Calculated properties

| Formula | Symmetry | System | Functional | Remark | Result |
|---|---|---|---|---|---|
| h-BN | P63/mmc | Mg on B's site, net spin 2 μB at charge +1 and 1 μB at charge 0 | r²SCAN | it has rearranged away from the named sites; this method missed its lab check | transition level ε(+/0) measured from the VBM 0.57 eV; transition level ε(+/0) measured down from the CBM 4.21 eV |
| tungsten silicide (WSi2) | I4/mmm | substitutional Si on the W sublattice paired with a single W vacancy | GGA-PBEsol | the same calculation in r2SCAN missed its lab check on diffusion in compounds; may not be converged with the cell's size | defect formation energy (effective), E_f^eff, for the on-stoichiometry crystal at 300 °C 5.45 eV |
| monoclinic zirconium oxide | - | Cu-for-Zr substitution, total magnetic moment 0 μB for q = -1 and 1 μB for q = -2 | HSE | the spin is unsure; such values missed their lab check | relaxation energy in charge state -1, from the equilibrium geometry of charge state -2 1.08 eV; mean number of phonons emitted (Huang–Rhys factor) on relaxing in charge state -1 from the charge -2 geometry 22; effective vibrational quantum ħΩ at charge -1 along the generalized coordinate Q between charge states -1 and -2 43 meV; relaxation energy in charge state -2, from the equilibrium geometry of charge state -1 1.16 eV; mean number of phonons emitted (Huang–Rhys factor) on relaxing in charge state -2 from the charge -1 geometry 25; effective vibrational quantum ħΩ at charge -2 along the generalized coordinate Q between charge states -1 and -2 40 meV |
| AlN(10-10) with one OH on each surface Al atom and one H on each surface N atom | - | Zr atom (bonded to 4 Cl, and to 2 O of the surface) of intact adsorbed ZrCl4, surface coverage 1.08 nm⁻² | PBEsol ΔSCF on r2SCAN+rVV10 geometries | its lab check passed, but had no case like this; the surface is metastable, as it has a lower form; its calibration, in a metal, may not carry over; less sure for a transition metal in a compound | binding energy E_b of the zirconium 3d5/2 level with respect to the vacuum level of the surface without adsorbates (calibrated to one measured line) 186.70 eV |
| bare tetragonal SrTiO3(001), SrO-ended, after 0.8 O per nm² were each replaced by 2 Cl | - | 1.21 nm² slab cell | r2SCAN+rVV10 | - | change in vacuum level on surface modification, aligned to the potential in the slab interior 1.60 eV |
| amorphous multicomponent oxide with In, Ga and Zn cations in a mole ratio of 2:3:1 | - | O atom (neighbours Ga at 1.85 Å (which has 4 O), Ga at 1.86 Å (4 O), In at 2.13 Å (5 O); 3.92 Å from the defect) at an O vacancy (charge 0; the missing O was bonded to 1 In and 3 Ga; nearest metals In at 1.8 Å, Ga at 2.0 Å, Ga at 2.3 Å, Ga at 2.3 Å and Zn at 3.5 Å) | r2SCAN with a full core hole | such values missed their lab check; a learned potential made the glass | O K-edge absorption onset shift relative to the same atom without the defect 0.19 eV; E_centroid(with defect) − E_centroid(without defect) for the same atom's O K-edge absorption -0.27 eV |
| product complex (PC) of the gas-phase silylation reaction Ti(CH3CH(CH3)O)4 + SiH4 → Ti(CH3CH(CH3)O)3(SiH3) + CH3CH(CH3)OH | - | in the singlet electronic state | ωB97M-V//ωB97X-D3(BJ) | not checked against measurements | ΔH_298 with respect to the isolated reactants 95.7 kJ/mol |
| elemental ruthenium (Ru) | P63/mmc | foreign W atom on the (0001) crystal face, unreconstructed vicinal (01-19) surface with alternating A and B steps, mean terrace width 10.5 Å, W adatom attached to the close-packed B step (triangular microfacet), one W per 8.1 Å of step length | RPBE on rescaled PBEsol geometries | - | local magnetic moment on W 0.0 μB |